First-principles data

crystal  symmetry  case  functional  remark  result
monoclinic Al2TiCl8  C2/c, No. 15  neutral aluminum monovacancy, 44-atom cell, from the pure elements  HSE06+D3(BJ)  doubtful: it includes the strain energy of another functional's geometry  ΔE_f 2.0 eV
trigonal MoW3Se3Te5  P3m1, No. 156  vanadium on the tungsten site (next to 6 Se), 1 in 9  rVV10  -  energy of substitution -0.5 eV
tetragonal Co6Hf2B  P4/mmm, No. 123  -  HISS  doubtful: it relaxed to a cell whose proportions differ from the given one's by over 8%  N(E) within ~0.4 eV of E_F 0.198 states/eV per atom; spin polarisation in the vicinity of the Fermi level 57.07 %; largest on-site spin moment 1.857 Bohr magnetons
monoclinic MnCa2Br6  C2/m, No. 12  two-dimensional crystal, 1 layer  rVV10  -  E_vac − E_CBM 4.5 eV